Simulation summary

Formula	Space group	Functional	Result
BiAu2Cs4As	#38	r2SCAN+rVV10 shifted to the HSE06 gap	refractive index n_a at 589 nm 3.87; refractive index n along [010] at λ = 589 nm 2.50; n (E ∥ c, λ = 589 nm) 3.53
KNpF4	Cmmm	r2SCAN shifted to the HSE06 gap	refractive index n_a at 589 nm 1.55; refractive index n along [010] at λ = 589 nm 1.57; n (E ∥ c, λ = 589 nm) 1.53
ZrNa2RbF8	#10	r2SCAN shifted to the HSE06 gap	principal refractive index at 589 nm (axis inclined 12° to c) 1.38; refractive index n along [010] at λ = 589 nm 1.39; n(589 nm) at 13° from the a axis 1.51
NaPSe4	#40	r2SCAN+rVV10 shifted to the HSE06 gap	refractive index n_a at 589 nm 1.12; refractive index n along [010] at λ = 589 nm 3.41; n (E ∥ c, λ = 589 nm) 2.62
Cs2MgPu2S6	C2/m	r2SCAN+rVV10 shifted to the HSE06 gap	RI (λ = 589 nm, ⊥ ab plane) 2.18; refractive index n along [010] at λ = 589 nm 2.55; refractive index n_a at 589 nm 3.13
MnBa2O4	#62	r2SCAN+U shifted to the HSE06 gap	refractive index n_a at 589 nm 2.12; refractive index n along [010] at λ = 589 nm 2.09; n (E ∥ c, λ = 589 nm) 2.00
Cs4Cd2PbSn	Amm2	r2SCAN shifted to the HSE06 gap	refractive index n_a at 589 nm 3.99; refractive index n along [010] at λ = 589 nm 2.70; n (E ∥ c, λ = 589 nm) 4.74
InBiBa2Te5	#36	r2SCAN shifted to the HSE06 gap + SOC	refractive index n_a at 589 nm 3.60; refractive index n along [010] at λ = 589 nm 3.63; n (E ∥ c, λ = 589 nm) 3.84
EuAl2As2O7	R32	r2SCAN shifted to the HSE06 gap	refractive index perpendicular to the c axis at 589 nm 1.79; n (E ∥ c, λ = 589 nm) 1.73
C6H9NO3	#29	r2SCAN+rVV10 shifted to the HSE06 gap	refractive index n_a at 589 nm 1.61; refractive index n along [010] at λ = 589 nm 1.58; n (E ∥ c, λ = 589 nm) 1.62
Bi2RbCs2Br9	#150	r2SCAN shifted to the HSE06 gap + SOC	refractive index perpendicular to the c axis at 589 nm 2.33; n (E ∥ c, λ = 589 nm) 2.34
NaLi2TiCl6	P1	r2SCAN+U shifted to the HSE06 gap	refractive index at 589 nm for light polarized at 64° to b 1.78; principal refractive index at 589 nm (axis inclined 45° to c) 1.80; n(589 nm) at 27° from the a axis 1.81
NpGdO5	#15	r2SCAN shifted to the HSE06 gap	n (E ∥ c, λ = 589 nm) 2.11; n(589 nm) for E ⊥ bc 2.23; refractive index n along [010] at λ = 589 nm 2.30
Na2SiSe4	#12	r2SCAN+rVV10 shifted to the HSE06 gap	principal refractive index at 589 nm (axis inclined 7° to c) 2.32; refractive index n along [010] at λ = 589 nm 2.46; n (λ = 589 nm, E nearly ⊥ bc) 3.27
C13H20Br2N4Ni	#2	r2SCAN+rVV10 shifted to the HSE06 gap	refractive index at 589 nm for light polarized at 32° to b 1.66; principal refractive index at 589 nm (axis inclined 46° to c) 1.73; n(589 nm) at 34° from the a axis 1.77
CrNaAs2O7	#5	r2SCAN+U shifted to the HSE06 gap	n(589 nm) at 19° from the a axis 1.80; principal refractive index at 589 nm (axis inclined 31° to c) 1.83; refractive index n along [010] at λ = 589 nm 1.85
MoSeS3Cl	P-1	r2SCAN+rVV10 shifted to the HSE06 gap	principal refractive index at 589 nm (axis inclined 12° to c) 2.72; index of refraction at 589 nm for light polarized almost perpendicular to the ac-plane 3.25; n(589 nm) at 4° from the a axis 3.32
Ag2Mn3P4O14	#2	r2SCAN+U shifted to the HSE06 gap	principal refractive index at 589 nm (axis inclined 21° to c) 1.75; refractive index at 589 nm for light polarized at 17° to b 1.76; n(589 nm) at 27° from the a axis 1.78
Mo2VNaO8	#12	r2SCAN+U shifted to the HSE06 gap	principal refractive index at 589 nm (axis inclined 20° to c) 2.07; n(589 nm) at 18° from the a axis 2.10; refractive index n along [010] at λ = 589 nm 2.13
CoTc2O8	P-3m1	r2SCAN+U+rVV10 shifted to the HSE06 gap	refractive index perpendicular to the c axis at 589 nm 2.31; n (E ∥ c, λ = 589 nm) 2.25
ZnHg2BaF8	#10	r2SCAN shifted to the HSE06 gap	n(589 nm) at 36° from the a axis 1.62; refractive index n along [010] at λ = 589 nm 1.67; principal refractive index at 589 nm (axis inclined 36° to c) 1.67
Tl3SbS3	R3m	r2SCAN+rVV10 shifted to the HSE06 gap	refractive index perpendicular to the c axis at 589 nm 3.78; n (E ∥ c, λ = 589 nm) 3.51
Mn3(SeO3)3·H2O	#2	r2SCAN+U shifted to the HSE06 gap	n(589 nm) at 22° from the a axis 1.76; principal refractive index at 589 nm (axis inclined 34° to c) 1.80; refractive index at 589 nm for light polarized at 26° to b 1.86
Sr(ClO4)2·4H2O	#2	r2SCAN+rVV10 shifted to the HSE06 gap	principal refractive index at 589 nm (axis inclined 33° to c) 1.54; n(589 nm) at 51° from the a axis 1.56; refractive index at 589 nm for light polarized at 19° to b 1.56
AuCeRbSe3	#63	r2SCAN+rVV10 shifted to the HSE06 gap	refractive index n_a at 589 nm 3.36; refractive index n along [010] at λ = 589 nm 2.79; n (E ∥ c, λ = 589 nm) 4.14
Sr2TlNaBr6	#146	r2SCAN+rVV10 shifted to the HSE06 gap	refractive index perpendicular to the c axis at 589 nm 1.83; n (E ∥ c, λ = 589 nm) 1.81
CuBO2	I-42d	r2SCAN shifted to the HSE06 gap	refractive index perpendicular to the c axis at 589 nm 1.97; n (E ∥ c, λ = 589 nm) 1.99
Ir2Ba3H12	#164	r2SCAN shifted to the HSE06 gap	refractive index perpendicular to the c axis at 589 nm 2.05; n (E ∥ c, λ = 589 nm) 2.04
KSb3O5	#14	r2SCAN shifted to the HSE06 gap	n(589 nm) at 28° from the a axis 2.00; refractive index n along [010] at λ = 589 nm 2.05; principal refractive index at 589 nm (axis inclined 58° to c) 2.11
Cs2NpI4Cl2	C2/m	r2SCAN+rVV10 shifted to the HSE06 gap	principal refractive index at 589 nm (axis inclined 49° to c) 1.92; n(589 nm) at 41° from the a axis 2.06; refractive index n along [010] at λ = 589 nm 2.09
RuNiZr2Sb2	#122	r2SCAN shifted to the HSE06 gap	refractive index perpendicular to the c axis at 589 nm 5.15; n (E ∥ c, λ = 589 nm) 5.66
Sr2HoSbO6	P21/c	r2SCAN shifted to the HSE06 gap	refractive index (589 nm, nearly ⊥ ab plane) 1.89; refractive index n along [010] at λ = 589 nm 1.90; n(589 nm) at 4° from the a axis 1.90